C1 Cr1 N1 Ti1 (R3m, rhombohedral) | r2SCAN (remark: not the ground state; doubtful: it includes the strain energy of another functional's geometry) | formation energy -0.92 eV per atom
Co3 Ni1 Ta8 (P422, tetragonal) | PBEsol (remark: doubtful: it includes the strain energy of another functional's geometry) | formation energy -0.27 eV per atom
Pt3Te3SeS2 (R3) | PET-OMat-S (machine-learned potential) | formation energy -0.36 eV per atom
Ba1 Ca3 O12 Zr4 (P-42m, tetragonal) | PBEsol | formation energy -3.34 eV per atom
C2 I2 La1 Y1 (Cm, monoclinic), two-dimensional (2D) nanosheet, 1 layer | PBE+D3(BJ) | formation energy -1.05 eV per atom
PdAgCuIn (P3m1) | PET-OMat-S (machine-learned potential) | formation energy 0.00 eV per atom
Bi4Sb2Te9 (C2/m), sheet, 1 layer | r2SCAN+rVV10 (remark: doubtful: it includes the strain energy of another functional's geometry) | formation energy -0.16 eV per atom
YGaAlN3 (Cm) | PBEsol | formation energy -1.06 eV per atom